At the an optimally tuned hybrid (PBE-based) level, TiLi₆Si₂O₉ (Cmc2₁) shows a tuned share of exact exchange at short range of 27.7 % and a spread of the Wannier function that it's tuned on of 1.00 Å².